First-principles data

Task: estimate the PBEsol + non-self-consistent spin-orbit coupling on rescaled r2SCAN geometries result for a freestanding (111) thin film (t = 1.19 nm) of tungsten (W) in Im-3m (13-atomic-layer film with current flowing along [10-1] at 300 K) (remark: not checked against measurements).
Answer: ballistic conductance per width 7.13 G₀/nm, ballistic conductance per cross-sectional area 0.466 ×10¹⁵ S/m², ratio to the bulk's ballistic conductance per area 0.566 and ratio to the bulk's conductivity (at the same constant relaxation time) 0.211

Q: What does rev-vdW-DF2 on r2SCAN+rVV10 geometries give for one Re atom on a free-standing trigonal-prismatic (1H) MoS<sub>2</sub> monolayer with two adjacent S top-bottom pairs missing (remark: the same calculation in r2SCAN+rVV10 missed its lab check)?
A: The energy relative to an adatom on the pristine sheet (at its deepest site) is -4.14 eV and the energy relative to an adatom on the pristine sheet (at the transition state for passing through) is -2.29 eV.

Task: estimate the harmonic transition-state theory on rev-vdW-DF2 result for the reaction SiClOCH3* → CH3O* + SiCl* on Si-terminated NbSi2(10-12) (remark: this method missed its lab check on barriers; the barrier may be too low, as DFT didn't follow the whole path).
Answer: log10 of the forward rate constant in s⁻¹ (200 °C) 11.4, log10 of the forward rate constant in s⁻¹ (300 °C) 11.6, log10 of the forward rate constant in s⁻¹ (400 °C) 11.7 and log10 of the backward rate constant in s⁻¹ (300 °C, per site at unit coverages) 6.2

Task: estimate the hybrid DFT (HSE06) result for La<sub>5</sub>Pb<sub>3</sub>P in P6<sub>3</sub>/mcm (cell and coordinates from the r²SCAN meta-GGA) (remark: its Fermi surface is small, so slight doping could change this greatly; this method found a gap on its coarse mesh, which may be false).
Answer: ballistic conductance per area (across the (0001) plane) 0.0228 ×10¹⁵ S/m², ballistic conductance per area (across the (10-10) plane) 0.0202 ×10¹⁵ S/m², ballistic conductance per area (across the (11-20) plane) 0.0204 ×10¹⁵ S/m² and ballistic conductance per area (across the (10-11) plane) 0.0220 ×10¹⁵ S/m²

Q: What does G0W0@r2SCAN + r2SCAN+rVV10 relaxation energies give for interstitial H in monoclinic As2Se3 in P21/c (remark: a lower state may be missing; not converged with the cell's size; not checked against measurements)?
A: The transition level above valence band (+1/-1) is 1.19 eV.

Q: What does CCSD(T)//ωB97X-D3(BJ) give for the gas-phase dissociative electron attachment e⁻ + Ru(allyl)Br → RuBr + allyl⁻ (remark: not checked against measurements)?
A: The thermochemical threshold energy at 0 K is 2.79 eV.

Task: estimate the DFT (r2SCAN) result for W_Ti at the (113) twin boundary in C54 TiSi<sub>2</sub> (substituting on the most compressed Ti site, one solute atom per 0.72 nm², with a the shortest axis and c the longest) (remark: not checked against measurements).
Answer: segregation energy from a substitutional site in bulk TiSi2 (negative if bound) 0.29 eV

Q: What does HSE06 at r2SCAN's lattice give for Cu on Zn's site next to interstitial H in wurtzite ZnO in P63mc (charge +1, Cs symmetry, local vibrational mode: the highest of 4, mainly a stretch of O-H)?
A: The harmonic wavenumber is 3770 cm-1.

Task: estimate the rev-vdW-DF2 result for CH3N(C)CH2 adsorbed on Al/Co-terminated CoAl(110) (remark: this method missed its lab check).
Answer: formation energy (against CH4(g), NH3(g) and H2(g)) 3.02 eV

Task: estimate the optB88-vdW//rev-vdW-DF2 result for Rh(Me-amd)(CO)2 adsorbed on Si-terminated MnP-type RhSi(011) (axes b < a < c) (Me-amd: N,N'-dimethylacetamidinate) (remark: the same calculation in rev-vdW-DF2 missed its lab check; some starts fell apart, so it may be short-lived).
Answer: adsorption energy (negative if bound) -3.61 eV and formation energy (against Rh(s), CH4(g), NH3(g), H2O(g) and H2(g)) 5.24 eV

Q: What does B2GP-PLYP-D3(BJ)//ωB97X-D3(BJ) give for the gas-phase dissociative electron attachment e⁻ + HfCl2(NMe2)2 → HfCl(NMe2)2 + Cl⁻ (remark: not checked against measurements)?
A: The thermochemical threshold energy at 0 K is 2.02 eV.

Task: estimate the optB88-vdW//r2SCAN+rVV10 result for the reaction Ru(dmbd)(CO)3 → C9H9O3Ru* + H* (by C-H scission; Ru(dmbd)(CO)3 = tricarbonyl(2,3-dimethylbutadiene)ruthenium) at a full inhibitor layer of aniline (bound by aniline → C6H6N* + ½ H2; 1.9 per nm²) on clean ruthenium (0001) surface (surface cell area 1.57 nm²) (remark: not checked against measurements; an unconfirmed saddle; other bonds change too).
Answer: transition-state energy (relative to the separated reactants) -1.66 eV and shift of the transition-state energy by the inhibitor (inhibited less uninhibited surface, each at its best site) 1.21 eV

Task: estimate the HSE06 at r2SCAN's lattice result for As on Si's site next to interstitial Si in diamond cubic Si in Fd-3m (charge +1, C1 but nearly Cs symmetry) (remark: the structure may be metastable in r2SCAN; further local modes may be missing).
Answer: bond length Si-Si (the shortest at the defect, 64-site cell, one k-point) 2.305 Å

Task: estimate the HSE06 + transition-state theory with r2SCAN prefactors result for interstitial hydrogen in amorphous gallium zinc oxide (Ga:Zn = 1:1) (162-atom supercell, sample 1) (remark: a learned potential made the glass; the activation energy is too high, to judge by measurements).
Answer: activation energy of the defect's diffusivity (charge +1, 100 to 400 °C) 1.30 eV and log10 of the diffusivity's Arrhenius prefactor in cm²/s (charge +1, 100 to 400 °C) -0.5

Task: estimate the HSE06 + Boltzmann transport with a constant mean free path result for CaAl<sub>2</sub>Si<sub>2</sub> in P-3m1 (cell and coordinates from the r²SCAN meta-GGA) (remark: not checked against measurements; its Fermi surface is small, so slight doping could change this greatly).
Answer: transverse orbital magnetoresistance Δρ/ρ (averaged over three axes, with field times mean free path at 100 T nm) 5.2 %, transverse orbital magnetoresistance Δρ/ρ (averaged over three axes, with field times mean free path at 1000 T nm) 220 %, longitudinal orbital magnetoresistance Δρ/ρ (averaged over three axes, with field times mean free path at 100 T nm) 1.5 % and longitudinal orbital magnetoresistance Δρ/ρ (averaged over three axes, with field times mean free path at 1000 T nm) 18 %

Task: estimate the LAK result for Zr<sub>3</sub>Te in I-4 (cell and coordinates from the r²SCAN meta-GGA).
Answer: product ρλ of resistivity and mean free path (constant mean free path, along a) 39.4 ×10⁻¹⁶ Ω m², product ρλ of resistivity and mean free path (constant mean free path, along c) 59.2 ×10⁻¹⁶ Ω m² and product ρλ of resistivity and mean free path (constant mean free path, from the conductivity's mean over directions) 44.3 ×10⁻¹⁶ Ω m²